r2SCAN + one-dimensional multiphonon theory with HSE06 coupling predicts that Mn on Ga's site in β-Ga2O3 (space group C2/m) (on the Ga site with 6 O neighbours at a mean 2.00 Å, net spin 4 μB at charge 0 and 5 μB at charge -1) (remark: from an extrapolated curve; depends on where the coupling is taken; such values missed their lab check badly, and real capture can be far faster) has an electron capture cross section by direct multiphonon emission at 300 K for the defect in charge state 0 of 1.6e-19 cm².

DFT-LDA predicts that t-phase Hf₀.₅Zr₀.₅O₂ (P42/nmc) with 3.12% Co (cation-site basis) and 1.56% compensating O vacancies (O-site basis) (cell and ions relaxed to zero stress, single Zr₁₆Hf₁₅CoO₆₃ SQS cell) (remark: not checked against measurements) has a shortest lattice parameter of the pseudocubic cell of 5.017 Å, a middle pseudocubic lattice parameter of 5.018 Å and a long-axis lattice parameter of the pseudocubic cell of 5.094 Å.

rev-vdW-DF2 gives ZrCl₄ on an otherwise clean Ti(0001) surface (molecularly adsorbed at 0.84 per nm²) (remark: the same calculation in r2SCAN+rVV10 missed its lab check; the program warned about an electronic state; partly dissociated, with a bond stretched by over 18%; may include a change of the slab's magnetic state; at best metastable, as a reacted form is lower in r2SCAN+rVV10) an adsorption energy, negative when adsorption is favourable of -5.00 eV.

harmonic transition-state theory on r2SCAN+rVV10//rev-vdW-DF2 predicts that the reaction ScBr* → Sc* + Br* on Al/Sc-terminated Al3Sc(111) precovered with 13.8 Al per nm² (periodic surface cell of 1.16 square nanometres) (remark: the same calculation in rev-vdW-DF2 missed its lab check on clean surfaces' barriers) has a log₁₀ of the forward rate constant kf (s⁻¹) at 200 °C of -2.8, a log₁₀ of the forward rate constant kf (s⁻¹) at 300 °C of -0.2, a log₁₀ of the forward rate constant kf (s⁻¹) at 400 °C of 1.7 and a log10 of the reverse rate constant in s⁻¹ at 300 °C, per site at unit coverages of 11.1.